Computed values

Compound  Space group  Case  Theory  κ$_{L}$ at 100 nm grain size [W/m·K]  Lattice thermal diffusivity α$_{L}$ [mm²/s]  Heat-capacity-weighted anharmonic linewidth-to-frequency ratio in percent
K$_{3}$Y(BO$_{3}$)$_{2}$  Pnnm  300 K  r²SCAN  1.2  0.59  5.3